We ran DFT-r2SCAN on a Ga atom (with a share of the trapped electrons; neighbours O at 1.95, 2.01, 2.03 and 2.07 Å; nearest metal Ga at 2.54 Å; 1.68 Å from the defect) at an O vacancy (charge 0; the missing O was bonded to 2 Ga; nearest metals Ga at 1.7 Å, Ga at 1.7 Å, Zn at 2.7 Å, Ga at 2.9 Å and Zn at 3.1 Å) in a-InGaZnO (In:Ga:Zn = 1:4:1) (remark: such values missed their lab check; a learned potential made the glass) and found that its C_Q (e²qQ/h) of ⁷¹Ga is -11.4 MHz and its EFG tensor asymmetry is 0.39.

When a Ga atom (bonded to 4 O; to 5 O without the defect; 2.49 Å from the defect) at an O vacancy holding one H (charge +1; as H on metal; the missing O was bonded to 2 In and 2 Ga; nearest metals Ga at 1.9 Å, In at 2.1 Å, In at 2.3 Å, Ga at 2.5 Å and Ga at 3.7 Å) in amorphous In-Ga-O with In:Ga = 1:2 is calculated with HSE06 on r2SCAN geometries (remark: such values missed their lab check; a learned potential made the glass; the structure isn't a minimum in HSE06), the C_Q (e²qQ/h) of ⁷¹Ga is 25.2 MHz.

We ran HSE06 on r2SCAN geometries on a Ga atom (bonded to 4 O at 1.82 to 1.86 Å) (the lower in coupling of 2 such) in amorphous Ga2O3 (defect-free, quenched sample 6) (remark: such values missed their lab check; a learned potential made the glass) and found that its C_Q (e²qQ/h) of ⁷¹Ga is -12.1 MHz.

We ran HSE06 on r2SCAN geometries on a Ga atom (bonded to 4 O at 1.81 to 1.88 Å) (the lower in coupling of 2 such) in amorphous In-Ga oxide (In:Ga = 1:5) (defect-free, quenched sample 6) (remark: such values missed their lab check; a learned potential made the glass; the sign means little, as η is near 1) and found that its C_Q (e²qQ/h) of ⁷¹Ga is -12.6 MHz.